{"compound": "MgZnHf₂O₆ (magnesium zinc hafnium oxide)", "space_group": "R3", "method": "PBE", "remark": "doubtful", "mean nearest-neighbour (NN) spacing [Å]": 2.057, "cell parameter along the c axis [Å]": 14.26, "mean distance between the hafnium site and the 6 closest atoms [Å]": 2.112}
{"compound": "NaTmO₂ (sodium thulium oxide)", "space_group": "I4₁/amd", "system": "+3% biaxial strain in the (001) plane, other dimensions held", "method": "PBE", "mean nearest-neighbour (NN) spacing [Å]": 2.306, "shortest bond length from Tm to its first coordination sphere [Å]": 2.281, "d_max from Tm to its first coordination shell [Å]": 2.379}
{"compound": "aluminum arsenide", "space_group": "F4̄3m", "system": "on the lattice of AlP", "method": "PBE", "mean nearest-neighbour (NN) spacing [Å]": 2.385, "mean distance between the arsenic site and the 4 closest atoms [Å]": 2.385}
{"compound": "Ta3Pt3Ge2Si", "space_group": "P-6", "system": "on the lattice of Ta3Co3Ge2Si", "method": "PBEsol", "mean nearest-neighbour (NN) spacing [Å]": 2.401, "mean distance between the platinum site and the 12 closest atoms [Å]": 2.685}
{"compound": "Rb4SnO4", "space_group": "P-1", "system": "+3% uniaxial strain along [100], other dimensions held", "method": "PBE", "mean nearest-neighbour (NN) spacing [Å]": 2.381, "shortest bond length from Rb to its first coordination sphere [Å]": 2.818, "d_max from Rb to its first coordination shell [Å]": 3.318}
{"compound": "HfW₂Mo₃N₆ (hafnium tungsten molybdenum nitride)", "space_group": "P3̄m1", "system": "+2.25% biaxial strain in the (11-20) plane, other dimensions held", "method": "PBEsol", "mean nearest-neighbour (NN) spacing [Å]": 2.198, "shortest bond length from N to its first coordination sphere [Å]": 2.183, "d_max from N to its first coordination shell [Å]": 2.292}
{"compound": "HgBr", "space_group": "I4/mmm", "system": "+2.25% shear strain between [110] and [001]", "method": "r²SCAN+D3(BJ)", "mean nearest-neighbour (NN) spacing [Å]": 2.589, "shortest bond length from Br to its first coordination sphere [Å]": 2.589, "d_max from Br to its first coordination shell [Å]": 2.589}
{"compound": "Al₆AsP₂Sb₃", "space_group": "Cm", "system": "+1.6% uniaxial strain along [001], other dimensions held", "method": "PBE", "mean nearest-neighbour (NN) spacing [Å]": 2.498, "shortest bond length from P to its first coordination sphere [Å]": 2.417, "d_max from P to its first coordination shell [Å]": 2.490}
{"compound": "four-layer hexagonal barium ruthenate", "system": "+3% biaxial strain in the (0001) plane, other dimensions held", "method": "PBEsol", "mean nearest-neighbour (NN) spacing [Å]": 2.188, "shortest bond length from O to its first coordination sphere [Å]": 1.999, "d_max from O to its first coordination shell [Å]": 2.015}
{"compound": "Co₂PdNiGe₄ (cobalt palladium nickel germanide)", "space_group": "Pm", "system": "+2% uniaxial strain along [010], other dimensions held", "method": "PBEsol", "mean nearest-neighbour (NN) spacing [Å]": 2.358, "shortest bond length from Ni to its first coordination sphere [Å]": 2.369, "d_max from Ni to its first coordination shell [Å]": 2.906}
{"compound": "Hf₂NbTi₂C₅ (hafnium niobium titanium carbide)", "space_group": "R3m", "system": "+1.5% biaxial strain in the (0001) plane, other dimensions held", "method": "PBE", "mean nearest-neighbour (NN) spacing [Å]": 2.253, "shortest bond length from C to its first coordination sphere [Å]": 2.229, "d_max from C to its first coordination shell [Å]": 2.328}
{"compound": "B2 ruthenium aluminide", "system": "+1% biaxial strain in the (111) plane, other dimensions held", "method": "PBEsol", "mean nearest-neighbour (NN) spacing [Å]": 2.578, "shortest bond length from Ru to its first coordination sphere [Å]": 2.578, "d_max from Ru to its first coordination shell [Å]": 2.601}
{"compound": "Pb2Zn3P2O2", "space_group": "I4/mmm", "system": "-3.6% uniaxial strain along [100], other dimensions held", "method": "PBE+D3(BJ)", "mean nearest-neighbour (NN) spacing [Å]": 2.313, "shortest bond length from Pb to its first coordination sphere [Å]": 2.563, "d_max from Pb to its first coordination shell [Å]": 2.619}
{"compound": "KCaCO₃F", "space_group": "P6̄m2", "system": "-3.6% biaxial strain in the (0001) plane, other dimensions held", "method": "PBEsol", "mean nearest-neighbour (NN) spacing [Å]": 1.756, "shortest bond length from O to its first coordination sphere [Å]": 1.287, "d_max from O to its first coordination shell [Å]": 1.287}
{"compound": "RuNiGeSi", "space_group": "Pm", "system": "on the lattice of CoNiGeSi", "method": "PBEsol", "mean nearest-neighbour (NN) spacing [Å]": 2.289, "first-shell ⟨d⟩ at the Ru site [Å]": 2.480}
{"compound": "CaHfAu₁₀ intermetallic", "space_group": "P6/mmm", "system": "on the lattice of CaHfPd10", "method": "PBEsol", "mean nearest-neighbour (NN) spacing [Å]": 2.668, "first-shell ⟨d⟩ at the Au site [Å]": 2.719}
{"compound": "ordered Cd₀.₄Zn₀.₆O", "space_group": "R3m", "system": "on the lattice of Mg2Zn3O5", "method": "PBEsol", "mean nearest-neighbour (NN) spacing [Å]": 1.929, "mean distance between the cadmium site and the 4 closest atoms [Å]": 2.088}
{"compound": "HfPtSe₄ (hafnium platinum selenide)", "space_group": "C2/m", "system": "+3.6% biaxial strain in the (100) plane, other dimensions held", "method": "PBE+D3(BJ)", "mean nearest-neighbour (NN) spacing [Å]": 2.593, "shortest bond length from Se to its first coordination sphere [Å]": 2.572, "d_max from Se to its first coordination shell [Å]": 2.698}
{"compound": "ordered RuGe₀.₅Si₀.₅", "space_group": "P2₁", "system": "+4.5% uniaxial strain along [100], other dimensions held", "method": "PBEsol", "mean nearest-neighbour (NN) spacing [Å]": 2.424, "shortest bond length from Ge to its first coordination sphere [Å]": 2.450, "d_max from Ge to its first coordination shell [Å]": 3.054}
{"compound": "GaAl", "space_group": "R-3m", "system": "+3% shear strain between [1-100] and [0001]", "method": "PBE", "mean nearest-neighbour (NN) spacing [Å]": 2.909, "d_max from Al to its first coordination shell [Å]": 2.970}
{"compound": "ordered Hf₀.₂₅Zr₀.₇₅C", "space_group": "C2/m", "system": "+3% biaxial strain in the (010) plane, other dimensions held", "method": "PBE", "mean nearest-neighbour (NN) spacing [Å]": 2.378, "shortest bond length from Zr to its first coordination sphere [Å]": 2.383, "d_max from Zr to its first coordination shell [Å]": 2.432}
{"compound": "FeAl₂F₉ (iron aluminum fluoride)", "space_group": "P3̄m1", "system": "+2% biaxial strain in the (0001) plane, other dimensions held", "method": "PBE", "mean nearest-neighbour (NN) spacing [Å]": 1.865, "shortest bond length from Fe to its first coordination sphere [Å]": 1.977, "d_max from Fe to its first coordination shell [Å]": 1.977}
{"compound": "Ga₆AlAs₇ (gallium aluminum arsenide)", "space_group": "R3m", "system": "+3% uniaxial strain along [1-100], other dimensions held", "method": "PBEsol", "mean nearest-neighbour (NN) spacing [Å]": 2.466, "shortest bond length from Al to its first coordination sphere [Å]": 2.472, "d_max from Al to its first coordination shell [Å]": 2.495}
{"compound": "ReMoO₆ (rhenium molybdenum oxide)", "system": "ultrathin sheet, on the lattice of WMoO6", "method": "PBE", "mean nearest-neighbour (NN) spacing [Å]": 1.813, "vertical distance between the top and bottom atoms [Å]": 6.345, "mean distance between the rhenium site and the 5 closest atoms [Å]": 1.879}
{"compound": "AlV₃O₆ (aluminum vanadium oxide)", "space_group": "R3", "system": "+2.4% uniaxial strain along [0001], other dimensions held", "method": "PBE", "mean nearest-neighbour (NN) spacing [Å]": 1.952, "shortest bond length from Al to its first coordination sphere [Å]": 1.888, "d_max from Al to its first coordination shell [Å]": 2.027}
{"compound": "ordered Ta₀.₅Nb₀.₅C", "space_group": "P6̄", "system": "on the lattice of TaNbN2", "method": "PBEsol", "mean nearest-neighbour (NN) spacing [Å]": 2.113, "mean distance between the carbon site and the 5 closest atoms [Å]": 2.132}
{"compound": "paraelectric lithium niobate", "system": "+1.5% biaxial strain in the (0001) plane, other dimensions held", "method": "PBE", "mean nearest-neighbour (NN) spacing [Å]": 2.014, "shortest bond length from Li to its first coordination sphere [Å]": 2.050, "d_max from Li to its first coordination shell [Å]": 2.050}
{"compound": "Sn₄Ge₂SeTe₅", "space_group": "P3m1", "system": "+3% biaxial strain in the (0001) plane, other dimensions held", "method": "PBE", "mean nearest-neighbour (NN) spacing [Å]": 3.010, "shortest bond length from Sn to its first coordination sphere [Å]": 2.933, "d_max from Sn to its first coordination shell [Å]": 3.458}
{"compound": "YGaAl₄N₆ (yttrium gallium aluminum nitride)", "space_group": "Cm", "system": "+1% biaxial strain in the (001) plane, other dimensions held", "method": "PBE", "mean nearest-neighbour (NN) spacing [Å]": 1.938, "shortest bond length from Y to its first coordination sphere [Å]": 2.153, "d_max from Y to its first coordination shell [Å]": 2.322}
{"compound": "HfTi3O8", "space_group": "P2/m", "system": "+2.4% biaxial strain in the (001) plane, other dimensions held", "method": "PBE", "mean nearest-neighbour (NN) spacing [Å]": 2.022, "shortest bond length from Ti to its first coordination sphere [Å]": 2.006, "d_max from Ti to its first coordination shell [Å]": 2.025}
{"compound": "MoAg intermetallic", "space_group": "R3̄m", "system": "on the lattice of MoCu", "method": "PBEsol", "mean nearest-neighbour (NN) spacing [Å]": 2.640, "mean distance between the silver site and the 12 closest atoms [Å]": 2.681}
{"compound": "BaSr₂Sn₃O₉ (barium strontium tin oxide)", "space_group": "P4/mmm", "system": "+2.4% uniaxial strain along [110], other dimensions held", "method": "r2SCAN", "mean nearest-neighbour (NN) spacing [Å]": 2.220, "shortest bond length from Sr to its first coordination sphere [Å]": 2.882, "d_max from Sr to its first coordination shell [Å]": 2.961}